DFT results

* PtRu3 [P-6m2, no. 187], -0.5% biaxial strain in the (0001) plane: DFT (PBEsol) a 2.694 Å, length of lattice vector c 17.38 Å, crystallographic density Dx 15.15 g/cm3, mean nearest-neighbor separation 2.632 Å, shortest Pt–X distance (X in the first shell) 2.694 Å, longest Pt bond length in the first coordination shell 2.754 Å